DFT results

compound & space group & system & theory & remark & result \\
\hline
In6Ga2TeSe7 & - & neutral In vacancy (site 3 of 6) in a sheet, 32-atom cell & r2SCAN & - & work function 5.7 eV \\
Si$_{6}$CGe$_{5}$ & Pm, monoclinic & neutral C interstitial, 24-atom simulation cell & PBEsol & doubtful: the average over energy may be far from the value at the Fermi level itself, and can even change the other way & density of states N(E) averaged over approximately E$_{F}$ ± 0.4 eV 0.116 states/eV per atom \\
β-W-type Nb$_{3}$In & - & Cu at the Nb position, 1 of 24 replaced & HISS & - & density of states N(E) averaged over approximately E$_{F}$ ± 0.4 eV 0.709 states/eV per atom \\
GaB$_{2}$P$_{2}$Sb & P3m1, trigonal & As at the P position (next to 3 B and 1 Ga), 1 of 8 replaced & r2SCAN & - & energy of substitution 0.0 eV \\
TiCoPtAl & I$\bar{4}$m2, tetragonal & vanadium at the Ti position, 1 of 8 replaced & LDA & - & density of states N(E) averaged over approximately E$_{F}$ ± 0.4 eV 0.699 states/eV per atom; spin polarisation of the electronic states near the Fermi level 6.57 %; total spin magnetic moment of the cell 1.077 Bohr magnetons; maximum spin magnetic moment on a single atom 0.715 Bohr magnetons \\
2Ha-TaSe$_{2}$ & - & Sn at the Ta position, 1 of 8 replaced & HSE06+D3(BJ) & doubtful: the cell's symmetry or starting geometry may have kept it from a lower structure & density of states N(E) averaged over approximately E$_{F}$ ± 0.4 eV 0.418 states/eV per atom \\
Fr$_{2}$MgF$_{4}$ & I4/mmm, tetragonal & (100) slab, film thickness 8.4 Å & HSE06 & - & valence band maximum below the vacuum level 7.2 eV \\
HfPd14Ag & P4/mmm & neutral Pd vacancy (site 1 of 5), 32-atom cell, from the pure elements & mBEEF & doubtful: it includes the strain energy of another functional's geometry & formation energy 1.4 eV \\